| compound | symmetry | functional | result |
|---|---|---|---|
| RuTa3S8 | No. 44 | r²SCAN+rVV10 | energy of formation -1.04 eV/atom |
| TiW2Rh9 | P4/mmm | r2SCAN | nearest neighbours (W–Rh) 2.65 Å; nearest neighbours (Rh–Rh) 2.69 Å; nearest neighbours (Ti–Rh) 2.71 Å |
| chromium niobate | No. 13 | r²SCAN+U | Neel temperature 21 K; mean field temperature 34 K; Curie Weiss temperature 15 K; magnon bandwidth 9.4 meV; fastest magnon speed 1.2 km/s; slowest magnon speed 0.93 km/s |
| LiTl2Np3O12 | No. 166 | r2SCAN | electrons per atom (filled shells, Np 5f) 3.5; band centre from the valence band top (filled shells, Np 5f) -2.34 eV; electrons per atom (filled shells, O 2p) 4.4; band centre from the valence band top (filled shells, O 2p) -2.53 eV |
| YNi9Si3 | No. 12 | r2SCAN | reflectance (450 nm) 55 %; reflectance (550 nm) 61 %; reflectance (633 nm) 62 %; reflectance (650 nm) 63 % |
| CaGeAs | No. 129 | r2SCAN | nearest neighbours (Ge–As) 2.35 Å; nearest neighbours (Ca–As) 2.94 Å |
| EuCuGa2 | No. 63 | r2SCAN | mean Bader charge (Eu) 1.27 e; mean Bader charge (Cu) -0.58 e; mean Bader charge (Ga) -0.34 e |
| Zr2TiNiPd3As4 | No. 6 | r2SCAN | states at the Fermi level per eV per atom of its element (Zr 4d) 0.24; states at the Fermi level per eV per atom of its element (Ti 3d) 0.45; states at the Fermi level per eV per atom of its element (Ni 3d) 0.21; states at the Fermi level per eV per atom of its element (Pd 4d) 0.082; states at the Fermi level per eV per atom of its element (As 4s) 0.005; states at the Fermi level per eV per atom of its element (As 4p) 0.077 |